Computed values

HSE06 predicts that IrW (P4/nmm, no. 129) has a density of states within about 0.2 eV of the Fermi level of 0.537 states/eV per atom.

HSE06 gives CsCl-type AlRu (uniaxially strained by -3.6% along [001]) a density of states within about 0.2 eV of the Fermi level of 0.578 states/eV per atom and a mean Fermi velocity of 7.160 10⁵ m/s.

HSE06 predicts that L21 AlNi$_{2}$V has a density of states within about 0.2 eV of the Fermi level of 0.403 states/eV per atom and a mean Fermi velocity of 5.530 10⁵ m/s.

r2SCAN0 gives Al7InO12 (Pm) a calculated smallest direct gap of 5.837 eV.

r2SCAN gives Pd$_{3}$YMg$_{2}$ (P4/mmm, no. 123) a volume of 17.7 Å³ per atom.

EAM (force field) gives Al$_{3}$Ti (Pm$\bar{3}$m, no. 221) (12 GPa) a lowest optical phonon at the zone centre (negative if imaginary) of 202.5 cm⁻¹.

MS2 predicts that ZnGaPdLa (R3m, no. 160) has a calculated band gap of 0.00 eV.

GFN1-xTB (tight binding) predicts that ordered AlP$_{0.25}$As$_{0.75}$ (Pmm2, no. 25) has a bulk modulus of 69 GPa.